According to transition-state theory on ωB97M-V//r²SCAN+rVV10, the reaction O-Fe(iPr-amd)* + NH3 → O-Fe(NH2)* + HiPr-amd (co-reactant's ligand exchange; following O-H* + Fe(iPr-amd)2 → O-Fe(iPr-amd)* + HiPr-amd; the grafted Fe is bonded to one O and one OH of the surface; iPr-amd = N,N'-diisopropylacetamidinato) on hydroxylated α-cristobalite SiO<sub>2</sub>(101) with 4.9 single silanols per nm² (A = 1.63 nm² per surface cell) (remark: r2SCAN+rVV10 missed its lab check on barriers; the products lie above the transition state) has a log10(rate/s⁻¹) per free site from the gas at 1 Torr, 200 °C of 2.2, a log10(rate/s⁻¹) per free site from the gas at 1 Torr, 300 °C of 2.2, a log10(rate/s⁻¹) per free site from the gas at 1 Torr, 400 °C of 2.2, a lg(k/s⁻¹), adsorbed state → TS, at 100 °C of 0.9, a lg(k/s⁻¹), adsorbed state → TS, at 200 °C of 3.3 and a lg(k/s⁻¹), adsorbed state → TS, at 300 °C of 4.8.